the C11b MoSi2(110) / 7 atomic planes of N-terminated rock-salt TaN(111) / C11b MoSi2(110) junction, listed from the bottom up, matched at 3:7:3 surface cells, strained by up to 3.3%, each crystal's close-packed rows turned from the last one's by 19° then 19° by r2SCAN meta-GGA (remark: an idealized interface; a layer is distorted or partly rebuilt) → net QTAIM charge per unit area of the lower MoSi2 -2.1 e/nm², net charge per unit area of the TaN from Bader analysis 4.2 e/nm², Bader net charge per unit area, upper MoSi2 -2.0 e/nm²